Computed values

Task: estimate the r2SCAN+rVV10 result for HgTl₂SiSe₄ in I4̄2m.
Answer: frequency of the lowest-lying optical mode 25 cm⁻¹, highest phonon frequency at Γ with the non-analytical term correction 415 cm⁻¹ and in-phase vibration frequency of Tl and its periodic replicas 46 cm⁻¹